Computed values

La2CF [R-3m] | DFT (r2SCAN) | La 5d partial density of states at the Fermi level per eV per La atom 0.60 | La 4f partial density of states at the Fermi level per eV per La atom 0.070 | C 2p partial density of states at the Fermi level per eV per C atom 0.063 | F 2p partial density of states at the Fermi level per eV per F atom 0.026
Zr6Fe2In [Immm, No. 71] | DFT (r2SCAN) | Zr 4d partial density of states at the Fermi level per eV per Zr atom 0.87 | Fe 3d partial density of states at the Fermi level per eV per Fe atom 0.65 | In 5s partial density of states at the Fermi level per eV per In atom 0.021 | In 5p partial density of states at the Fermi level per eV per In atom 0.33
Ca4Zn3Sn [R-3m, No. 166] | DFT (r2SCAN) | Ca 3d partial density of states at the Fermi level per eV per Ca atom 0.59 | Zn 3d partial density of states at the Fermi level per eV per Zn atom 0.006 | Sn 5s partial density of states at the Fermi level per eV per Sn atom 0.022 | Sn 5p partial density of states at the Fermi level per eV per Sn atom 0.49
Sc6InAs2Te3 [C2/m, No. 12] | DFT (r2SCAN) | Sc 3d partial density of states at the Fermi level per eV per Sc atom 0.63 | In 5s partial density of states at the Fermi level per eV per In atom 0.004 | In 5p partial density of states at the Fermi level per eV per In atom 0.43 | As 4s partial density of states at the Fermi level per eV per As atom 0.003 | As 4p partial density of states at the Fermi level per eV per As atom 0.043 | Te 5s partial density of states at the Fermi level per eV per Te atom 0.003
In2TeSe [I41/amd] | r²SCAN+rVV10 | In 5s partial density of states at the Fermi level per eV per In atom 0.34 | In 5p partial density of states at the Fermi level per eV per In atom 0.15 | Te 5s partial density of states at the Fermi level per eV per Te atom 0.025 | Te 5p partial density of states at the Fermi level per eV per Te atom 0.34 | Se 4p partial density of states at the Fermi level per eV per Se atom 0.37
Ba2Pd3Sn4Bi [P-4m2, No. 115] | DFT (r2SCAN) | Ba 5d partial density of states at the Fermi level per eV per Ba atom 0.46 | Pd 4d partial density of states at the Fermi level per eV per Pd atom 0.23 | Sn 5s partial density of states at the Fermi level per eV per Sn atom 0.061 | Sn 5p partial density of states at the Fermi level per eV per Sn atom 0.50 | Bi 6s partial density of states at the Fermi level per eV per Bi atom 0.055 | Bi 6p partial density of states at the Fermi level per eV per Bi atom 0.23
RuSn6Bi2 [P-62m, No. 189] | r²SCAN+rVV10 | Ru 4d partial density of states at the Fermi level per eV per Ru atom 0.65 | Sn 5s partial density of states at the Fermi level per eV per Sn atom 0.10 | Sn 5p partial density of states at the Fermi level per eV per Sn atom 0.35 | Bi 6s partial density of states at the Fermi level per eV per Bi atom 0.058 | Bi 6p partial density of states at the Fermi level per eV per Bi atom 0.36
V2MoRh [Cmcm, No. 63] | DFT (r2SCAN) | V 3d partial density of states at the Fermi level per eV per V atom 1.12 | Mo 4d partial density of states at the Fermi level per eV per Mo atom 0.23 | Rh 4d partial density of states at the Fermi level per eV per Rh atom 0.54
Ca3MgAg [P21/m, No. 11] | DFT (r2SCAN) | Ca 3d partial density of states at the Fermi level per eV per Ca atom 0.65 | Ag 4d partial density of states at the Fermi level per eV per Ag atom 0.022
ScTiAs [P4/nmm, No. 129] | DFT (r2SCAN) | Sc 3d partial density of states at the Fermi level per eV per Sc atom 1.08 | Ti 3d partial density of states at the Fermi level per eV per Ti atom 1.01 | As 4s partial density of states at the Fermi level per eV per As atom 0.005 | As 4p partial density of states at the Fermi level per eV per As atom 0.039
Hf2Fe3Si4 [Cmce, No. 64] | DFT (r2SCAN) | Hf 5d partial density of states at the Fermi level per eV per Hf atom 0.42 | Fe 3d partial density of states at the Fermi level per eV per Fe atom 0.67 | Si 3p partial density of states at the Fermi level per eV per Si atom 0.11
ZrFe3Zn9 [C2/m, No. 12] | DFT (r2SCAN) | Zr 4d partial density of states at the Fermi level per eV per Zr atom 0.80 | Fe 3d partial density of states at the Fermi level per eV per Fe atom 0.82 | Zn 3d partial density of states at the Fermi level per eV per Zn atom 0.010
Hf3NiC [Cmcm, No. 63] | DFT (r2SCAN) | Hf 5d partial density of states at the Fermi level per eV per Hf atom 0.70 | Ni 3d partial density of states at the Fermi level per eV per Ni atom 0.51 | C 2p partial density of states at the Fermi level per eV per C atom 0.092
TbNi12B6 [R-3m, No. 166] | DFT (r2SCAN) | Tb 5d partial density of states at the Fermi level per eV per Tb atom 0.40 | Ni 3d partial density of states at the Fermi level per eV per Ni atom 0.51 | B 2p partial density of states at the Fermi level per eV per B atom 0.27
RhPt3Zn [Cmcm, No. 63] | DFT (r2SCAN) | Rh 4d partial density of states at the Fermi level per eV per Rh atom 1.47 | Pt 5d partial density of states at the Fermi level per eV per Pt atom 0.76 | Zn 3d partial density of states at the Fermi level per eV per Zn atom 0.016
SrCu4As3 [P4/mmm, No. 123] | DFT (r2SCAN) | Sr 4d partial density of states at the Fermi level per eV per Sr atom 0.12 | Cu 3d partial density of states at the Fermi level per eV per Cu atom 0.17 | As 4s partial density of states at the Fermi level per eV per As atom 0.024 | As 4p partial density of states at the Fermi level per eV per As atom 0.47